r2SCAN meta-GGA run on WPt2Co in Cmcm finished: net magnetization = 0.38 μB per atom
r2SCAN meta-GGA run on HoCsS2 in R-3m (remark: not the ground state; doubtful: the cell isn't fully relaxed) finished: net magnetization = 1.00 μB per atom
r2SCAN meta-GGA run on Fe2MnPt2Ni in P4mm (remark: not the ground state) finished: net magnetization = 1.95 μB per atom
DFT (PBEsol) run on CuCrTe2 in R-3m finished: net magnetization = 0.75 μB per atom
optPBE-vdW run on Fe3Cd in Pm-3n finished: net magnetization = 1.82 μB per atom
TM run on chromium sulfide chloride, nanosheet, two layers, turned 180°, Cl over Cl finished: net magnetization = 1.00 μB per atom
DFT-LDA run on FeCo2Ir2ZnGa2 in P4mm, 1 + 1 superlattice finished: net magnetization = 0.58 μB per atom
DFT (PBEsol) run on alpha-manganese selenide in Fm-3m (remark: not the ground state) finished: net magnetization = 2.16 μB per atom